{"compound": "SiO₂(101) (α-cristobalite) with a surface hydroxyl density of 4.9 nm⁻² in the form of single silanols", "system": "etch step (*NH)2(*O)SiF + HF(g) + HF(g) → (*NH)(*O)SiF2···*NH2 + HF(g) (HF adding across the Si-N back bond, with a second HF as the proton's relay; NH in place of two of the site's O neighbours), A = 1.63 nm² per surface cell", "method": "RPBE//r2SCAN+rVV10", "remark": "r2SCAN+rVV10 missed its lab check on barriers; a higher saddle may lie on the way; the saddle covers only a later part of the step", "E_a from the adsorbed state [eV]": 0.43, "transition-state energy vs. reactants at infinite separation [eV]": -0.08}
{"compound": "Si(001)-(2×1), bare except at the reaction site", "system": "reaction Cl* + H* → HCl(g) (recombinative desorption) at neighbouring atoms of two dimers in one row (Si-Cl and Si-H), lateral cell area of 2.36 nm²", "method": "r2SCAN+rVV10", "remark": "this method missed its lab check on barriers; no saddle was found", "activation energy [eV]": 2.80}
{"compound": "clean Si₀.₂₅Ge₀.₇₅(001)-(2×1) strained to Si (−3.0%)", "system": "reaction PH3(g) → PH2* + H* (dissociative adsorption) at the two atoms of one dimer (bare Si and bare Si), lateral cell area of 2.36 nm²", "method": "r2SCAN+rVV10", "remark": "this method missed its lab check on barriers; one random arrangement of the alloy", "E_a from the adsorbed state [eV]": 0.72, "saddle-point energy relative to the separated reactants [eV]": -0.50, "energy barrier of the reverse step [eV]": 1.81}
{"compound": "bare W(110)", "system": "reaction [C2H3O2]* + MoF6 → F* + [C2H3O2]MoF5* at a full inhibitor layer of acetic acid (bound by AcOH → C2H3O2* + ½ H2; 7.4 per nm²), 1.48 nm² cell", "method": "optB88-vdW//r2SCAN+rVV10", "remark": "not checked against measurements; the adsorbed precursor is ionized, so this holds only at about one per cell", "activation barrier relative to the adsorbed state [eV]": 3.42}
{"compound": "clean TiN(100) surface", "system": "reaction Mo(cht)(CO)3 → Mo(cht)(CO)2* + CO* (Mo(cht)(CO)3 = tricarbonyl(cycloheptatriene)molybdenum), slab cell with a surface area of 1.16 nm²", "method": "RPBE//r2SCAN+rVV10", "remark": "r2SCAN+rVV10 missed its lab check on barriers; the adsorbed molecule has a nearly broken bond", "activation barrier relative to the adsorbed state [eV]": 0.91}
{"compound": "Si₀.₅Ge₀.₅(100)-(2×1):H (one H per dimer atom)", "system": "etch step (*Ge)(*GeH)(*Si)Si(OH) + H2O(g) → (*Ge)(*GeH)Si(OH)2 + *SiH (H2O breaking the Si-Si back bond), reacting Si initially bonded to O (1.66 Å), Si (2.36 Å), Ge (2.40 Å) and Ge (2.47 Å), breaking the 2.36 Å bond, cell area 1.22 nm²", "method": "RPBE//r2SCAN+rVV10", "remark": "r2SCAN+rVV10 missed its lab check on barriers; one random arrangement of the alloy", "E_a (from the adsorbed state) [eV]": 1.70, "relative TS energy (separated reactants = 0) [eV]": 1.54, "E_a (reverse) [eV]": 1.52}
{"compound": "otherwise clean Si(001)-2×1, with one C atom in the nearest like top site that isn't bonded to the site", "system": "reaction H* + H* → H2(g) (recombinative desorption) at neighbouring atoms of two dimers in one row (Si-H and Si-H), 2.36 nm² cell", "method": "HSE06-D3(BJ)//r2SCAN+rVV10", "remark": "r2SCAN+rVV10 missed its lab check on barriers; a bare dimer is flat rather than buckled in some state; a state with two lone dangling bonds may have a lower, spin-polarized form", "activation energy [eV]": 2.24, "reverse barrier height with respect to the products in their adsorbed state [eV]": 0.19}
{"compound": "bare Al₂O₃(0001) (α phase)", "system": "reaction CCTBA → CO* + C11H10Co2O5* (dissociative adsorption), lateral cell area of 1.37 nm²", "method": "rev-vdW-DF2//r2SCAN+rVV10", "remark": "r2SCAN+rVV10 missed its lab check on barriers; a lower path may exist; a more strongly bound state lies off this path", "E_a from the adsorbed state [eV]": 1.75, "overall energy barrier (largest rise from any state to a later one) [eV]": 1.75}
{"compound": "amorphous Si₃N₄, surface groups: 4.3 NH₂/nm² + 4.3 NH/nm²", "system": "reaction N-H* + SiMe2(tBu)(NMe2) → N-SiMe2(tBu)* + HNMe2 (SiMe2(tBu)(NMe2) = (tert-butyl)(dimethylamino)dimethylsilane), slab cell with a surface area of 1.16 nm²", "method": "r2SCAN+rVV10", "remark": "this method missed its lab check on barriers; its edge-sharing tetrahedra may be unusually reactive; one patch of a glass that a learned potential made; the slab has a lower form", "activation barrier relative to the adsorbed state [eV]": 1.59, "E_TS − E(separated reactants) [eV]": 0.87}
{"compound": "bare Mo(110)", "system": "reaction nPrCOOH → C4H7O* + O* + H* (in which further bonds part too; nPrCOOH = butanoic acid), 1.12 nm² cell", "method": "RPBE//r2SCAN+rVV10", "remark": "r2SCAN+rVV10 missed its lab check on barriers", "activation barrier relative to the adsorbed state [eV]": 0.65, "E_TS − E(separated reactants) [eV]": 0.25}
{"compound": "otherwise H-saturated Ge(001)-2×1 with in-plane strain ε∥ = +1.5%", "system": "reaction Cl* + H* → HCl(g) (recombinative desorption) at neighbouring atoms of two dimers in one row (Ge-Cl and Ge-H), lateral cell area of 2.64 nm²", "method": "rev-vdW-DF2//r2SCAN+rVV10", "remark": "r2SCAN+rVV10 missed its lab check on barriers; no saddle was found", "activation energy [eV]": 1.92}